| Crystal | Space group | System | Functional | Remark | Surface energy γ [J/m^2] |
|---|---|---|---|---|---|
| (011)-oriented Be<sub>2</sub>Mn<sub>2</sub>Al<sub>3</sub>Rh<sub>5</sub>Se<sub>16</sub> surface | P2/m | - | r2SCAN | - | 0.83 |
| (102)-oriented Ba<sub>6</sub>SrBi<sub>3</sub>F<sub>8</sub> surface | P4mm | - | r2SCAN+rVV10 | - | 0.56 |
| (012)-oriented Na<sub>2</sub>Li<sub>2</sub>Ca<sub>8</sub>BiSb<sub>3</sub>O<sub>4</sub> surface | Pmmm | - | r2SCAN+rVV10 | - | 1.00 |
| (01-18)-oriented B<sub>2</sub>AsP surface | R3m | - | r2SCAN+rVV10 | - | 1.99 |
| Zn2AuGaTe4 | I-42m | (001) surface | r2SCAN+rVV10 | - | 0.50 |
| (100)-oriented Rb<sub>2</sub>Ba<sub>2</sub>Mg<sub>7</sub>Ga<sub>4</sub>F<sub>24</sub> surface | Fd-3m | - | r2SCAN | perhaps lowered by a distortion | 0.53 |
| (10-10)-oriented AlN surface | - | - | r2SCAN | - | 2.42 |
| δ′-NbN | P63/mmc | (10-10) surface | r2SCAN | - | 2.47 |
| (331)-oriented ScHfAu<sub>2</sub> surface | Fm-3m | - | r2SCAN | - | 1.47 |
| (001)-oriented ScCuAu surface | Cmcm | - | r2SCAN+rVV10 | - | 1.70 |
| (210)-oriented Zr<sub>2</sub>N surface | P4<sub>2</sub>/mnm | - | PBEsol | - | 2.15 |
| (013)-oriented Pd<sub>2</sub>Pt surface | Immm | - | r2SCAN+rVV10 | - | 1.97 |
| (211)-oriented half-Heusler LiZnP surface | - | - | r2SCAN | - | 0.89 |
| (0001)-oriented A7 P surface | - | - | r2SCAN+D4 | - | 0.19 |
| Rh3SbS6 | R3 | (01-12) surface | r2SCAN | - | 0.52 |
| (201)-oriented Ac<sub>2</sub>O<sub>3</sub> surface | C2/m | - | PBEsol | - | 0.76 |